BiSbTe₃, ultrathin sheet, two layers, turned 180°, Te over Te by HSE06 (remark: doubtful) → conduction band minimum below the vacuum level 4.15 eV
Bi₂Se₂Te, ultrathin sheet, two layers, parallel, Se over Se by LDA → conduction band minimum below the vacuum level 5.11 eV
BiSbSTe₂, ultrathin sheet, two layers, turned 180°, Te over Te by PBE+D3 (remark: doubtful) → conduction band minimum below the vacuum level 4.30 eV
ordered InSe₀.₅S₀.₅, ultrathin sheet, two layers, parallel, Se over a hollow by HSE06@PBE (remark: doubtful) → conduction band minimum below the vacuum level 4.63 eV
PtTe2, sheet by HSE06@PBE → conduction band minimum below the vacuum level 3.94 eV
CdCl2, sheet, two layers, turned 180°, Cl over Cl by rev-vdW-DF2 → conduction band minimum below the vacuum level 4.50 eV
BiSbSeTe₂, ultrathin sheet, two layers, turned 180°, Te over Bi by HSE06@PBE (remark: doubtful) → conduction band minimum below the vacuum level 4.82 eV
GaSe, sheet, two layers, turned 180°, Se over a hollow by PBEsol+D3(BJ) → conduction band minimum below the vacuum level 3.70 eV
InSbSe₂Te, ultrathin sheet, two layers, parallel, Te over Se by RPBE+D3 (remark: doubtful) → conduction band minimum below the vacuum level 5.49 eV
cadmium fluoride, ultrathin sheet by LDA → conduction band minimum below the vacuum level 5.58 eV
Bi₂SeTe₂, ultrathin sheet, two layers, parallel, Te over Te by rev-vdW-DF2 (remark: doubtful) → conduction band minimum below the vacuum level 5.35 eV
CuI, sheet, two layers, turned 180°, I over a hollow by HSE03 → conduction band minimum below the vacuum level 2.49 eV
indium monosulfide, ultrathin sheet, two layers, parallel, S over S by LDA → conduction band minimum below the vacuum level 5.06 eV
ordered GaTe₀.₅Se₀.₅, ultrathin sheet, two layers, parallel, Se over a hollow by PBE+D3 (remark: doubtful) → conduction band minimum below the vacuum level 3.65 eV
GeSb₂Se₄, ultrathin sheet by rev-vdW-DF2 (remark: doubtful) → conduction band minimum below the vacuum level 5.74 eV
ordered AlTe₀.₅Se₀.₅, ultrathin sheet, two layers, turned 180°, Se over Te by HSE06@PBE (remark: doubtful) → conduction band minimum below the vacuum level 3.40 eV
WSeTe, ultrathin sheet, two layers, parallel, Se over a hollow by rVV10 (remark: doubtful) → conduction band minimum below the vacuum level 3.44 eV
molybdenum disulfide, ultrathin sheet, two layers, parallel, S over S by PBE+D3(BJ) → conduction band minimum below the vacuum level 4.16 eV
WSSe, sheet, two layers, parallel, Se over a hollow by PBE+D3(BJ) (remark: doubtful) → conduction band minimum below the vacuum level 4.57 eV
Al2SeS, sheet by PBE+D3(BJ) → conduction band minimum below the vacuum level 3.98 eV
MoTe2, sheet, two layers, turned 180°, Te over Te by rev-vdW-DF2 → conduction band minimum below the vacuum level 4.01 eV
MoSe2, sheet, two layers, turned 180°, Se over Mo by r2SCAN → conduction band minimum below the vacuum level 4.04 eV
ordered In₀.₅Ga₀.₅S, ultrathin sheet, two layers, parallel, S over a deeper S by LDA (remark: doubtful) → conduction band minimum below the vacuum level 4.60 eV
tin disulfide, ultrathin sheet, two layers, turned 180°, S over S by r²SCAN+D3(BJ) → conduction band minimum below the vacuum level 5.22 eV